O vacancy with 2 of its neighboring O swapped for 2 N, near the a-Al2O3/a-InGa3Zn2O8 interface, in the amorphous InGa3Zn2O8, 0.3 Å away from interface 1 by HSE06 (remark: one site in one model; one charge is only metastable; this method missed its lab check) -> (0/-1) charge transition level above the VBM of amorphous InGa3Zn2O8 3.76 eV, (0/-2) charge transition level above the VBM of amorphous InGa3Zn2O8 3.48 eV, (-1/-2) charge transition level above the VBM of amorphous InGa3Zn2O8 3.19 eV